Simulation summary

compound & symmetry & method & unit-cell edge length a [Å] & lattice parameter b [Å] & unit cell dimension c [Å] & mass density [g cm⁻³] & mean nearest-neighbour distance [Å] & lattice angle β of the conventional cell [deg] \\
\hline
Ta$_{7}$W & C2/m & r2SCAN meta-GGA & 9.877 & 4.643 & 6.594 & 16.92 & 2.802 & 109.7 \\